Computed values

| crystal | case | theory | remark | result |
|---|---|---|---|---|
| gas-phase reaction BiH2(NiPr2) → BiH3 + iPrN=CMe2 | - | CCSD(T)//PBE0-D3(BJ) | not checked against measurements | reaction enthalpy at 298 K 35.9 kJ/mol |
| the gas-phase ligand exchange Pt(CH2CHCH2)2 + Zn(C2H5)2 → Pt(CH2CHCH2)(C2H5) + Zn(CH2CHCH2)(C2H5) | - | ωB97M-V//ωB97X-D3(BJ) | not checked against measurements | reaction enthalpy at 298 K 94.6 kJ/mol; Gibbs energy of reaction at 100 °C and 1 bar 85.4 kJ/mol; Gibbs energy of reaction at 200 °C and 1 bar 83.1 kJ/mol; Gibbs energy of reaction at 300 °C and 1 bar 80.8 kJ/mol; Gibbs energy of reaction at 400 °C and 1 bar 78.6 kJ/mol |
| the gas-phase reaction CH3Br → CH3 + Br | - | r²SCAN-D4//PBE0-D3(BJ) | - | reaction enthalpy at 298 K 276.4 kJ/mol |
| the gas-phase ligand exchange Ir(Me-amd)(CO)2 + BH3 → IrH(CO)2 + BH2N(C(CH3)(NCH3))(CH3) | Me-amd: N,N'-dimethylacetamidinate | r²SCAN-D4//ωB97X-D3(BJ) | not checked against measurements | reaction enthalpy at 298 K 28.8 kJ/mol |
| bimolecular gas-phase abstraction step SiH<sub>3</sub> + RuOF<sub>4</sub> → SiH<sub>3</sub>F + RuOF<sub>3</sub> | - | PW6B95-D3(BJ)//ωB97X-D3(BJ) | the same calculation in ωB97M-V missed its lab check on transition metals' reaction enthalpies | reaction enthalpy at 298 K -346.0 kJ/mol |
| gas-phase reaction SiF3(NEtMe) → SiHF3 + MeN=CHMe | - | ωB97M(2)//PBE0-D3(BJ) | not checked against measurements | reaction enthalpy at 298 K 148.0 kJ/mol |
| the gas-phase reaction GaH2(SiH3) → GaH + SiH4 | - | PBE0-D3(BJ) | not checked against measurements | reaction enthalpy at 298 K 83.2 kJ/mol; reaction entropy at 298 K and 1 bar 96 J/(mol K) |
| gas-phase reaction TiCp(OMe)3 + HF → TiCpF(OMe)2 + MeOH | - | PBE0-D3(BJ) | not checked against measurements | reaction enthalpy at 298 K -45.5 kJ/mol; reaction entropy at 298 K and 1 bar 13 J/(mol K) |
| gas-phase reaction BCl2(O2CH) → BHCl2 + CO2 | - | PBE0-D3(BJ) | not checked against measurements | reaction enthalpy at 298 K 63.1 kJ/mol; reaction entropy at 298 K and 1 bar 132 J/(mol K) |
| gas-phase reaction SbH2(NEt2) → SbH2(NHEt) + C2H4 | - | ωB97M-V//PBE0-D3(BJ) | not checked against measurements | reaction enthalpy at 298 K 71.3 kJ/mol; Gibbs energy of reaction at 298 K and 1 bar 22 kJ/mol; Gibbs energy of reaction at 500 K and 1 bar -12 kJ/mol; Gibbs energy of reaction at 700 K and 1 bar -46 kJ/mol |
| the gas-phase reaction AlF3 + NH3 → AlF2(NH2) + HF | - | r²SCAN-D4//PBE0-D3(BJ) | not checked against measurements | reaction enthalpy at 298 K 76.0 kJ/mol |
| gas-phase reaction TeH(NEt2) → TeH2 + EtN=CHMe | - | ωB97M-V//PBE0-D3(BJ) | not checked against measurements | reaction enthalpy at 298 K 18.7 kJ/mol; Gibbs energy of reaction at 298 K and 1 bar -31 kJ/mol; Gibbs energy of reaction at 500 K and 1 bar -65 kJ/mol; Gibbs energy of reaction at 700 K and 1 bar -99 kJ/mol |